Simulation summary

crystal  symmetry  case  theory  remark  result
K3BiNb2O9  P4mm  -  DFT-PBE  -  average volume per atom 14 Å3/atom
cubic PtCoSi  F-43m  -  DFT (LDA)  -  density of states within about 0.2 eV of the Fermi energy 0.527 states/eV per atom; average electron speed at the Fermi level 5.446 10⁵ m/s
tetragonal Fe2PtNi  P4/mmm  -  DFT (LDA)  -  total magnetic moment per atom 1.6 μB per atom
rhombohedral ScAlO3  R3c  -  rigid-ion Morse (force field)  without LO-TO splitting  highest-frequency Γ mode without LO–TO splitting 826 cm-1
orthorhombic Y2GaAlN4  Imma  Imma ordering, 62% unlike pairs  TPSS  doubtful: it includes the strain energy of another functional's geometry  total-energy difference E − E(ordered P2/m) 64.55 meV atom⁻¹
rhombohedral Li2NbBiO6  R3  ε_[0001] = +1%, uniaxial  DFT (LDA)  -  average electron effective mass 0.60 m_e
tetragonal YZn4Al8  I4/mmm  -  DFT-PBEsol  doubtful: it includes the strain energy of another functional's geometry  formation enthalpy -0.1 eV/atom
monoclinic Cr2TiS4  C2/m  ε_[001] = -1%, uniaxial  DFT-PBEsol  -  computed band-gap energy 0.0 eV
WPO5  Pnma  -  DFT-PBEsol  -  maximum distance from O to its first-shell neighbors 1.859 Å
monoclinic GeSi2N4  P21/m  5 GPa  HSE06@PBE  -  computed band-gap energy 5.4 eV
orthorhombic GaTa  Cmmm  -  DFT (r2SCAN)  -  average volume per atom 16 Å3/atom
hexagonal Y3Fe8Ga3Sn  P63mc  -  DFT-PBE  -  lattice parameter a 8.745 Å; c lattice constant 7.321 Å